## tetragonal NbMnCo₂ (space group #123)
r²SCAN results
largest atomic magnetic moment: 3.53 μB
magnetization: 1.32 T
magnitude of the spin polarization at the Fermi level: 67 %
energy gain of the FM state over the most stable alternative spin configuration: 5 meV per magnetic atom

## orthorhombic NiCo₂AsTe₂ (space group #63)
r²SCAN results
atomic volume: 19.2 Å^3/atom

## trigonal La₃Dy₃Cu₂Si₂S₁₄(022̄1) surface (space group #143)
r²SCAN+rVV10 results
E_surf: 0.90 J/m2

## tetragonal NbRh₄Te (space group #139)
r²SCAN results
net magnetic moment μ: 0.00 μB/atom

## monoclinic Ba₆Bi₆ICl₂₉ (space group #5)
HSEsol results
bandgap calculated with spin–orbit coupling (SOC): 2.34 eV
mass per unit volume: 3.47 g/cm3
formation energy ΔEcp relative to the most competing phases: 87 meV per atom

## cubic RbMgF₃
r²SCAN results
enthalpy of formation: -3.54 eV per atom

## monoclinic GeAsS₃Cl (space group #12)
HSE06+D3 results
calculated band gap: 2.90 eV

## beta-SnB₄O₇
r²SCAN results
net magnetic moment μ: 0.00 μB/atom